First-principles data

Task: estimate the LAK on r²SCAN geometries result for an H atom (neighbours Zn at 1.80 Å (which has 3 O), In at 1.95 Å (5 O), Zn at 2.07 Å (3 O); nearest O at 2.66 and 2.77 Å; H at 2.17 Å) at an O vacancy holding two H (charge +1; as two H on metals; the missing O was bonded to 1 In and 3 Zn; nearest metals Zn at 1.8 Å, In at 2.0 Å, Zn at 2.1 Å, Zn at 3.0 Å and Zn at 3.1 Å) in amorphous InGaZnO4 of low density (4.75 g/cm³) (remark: a learned potential made the glass; the structure isn't a minimum in HSE06; this form is never the stable one in HSE06).
Answer: s-projected atomic spin population (PAW sphere) 0.046 electrons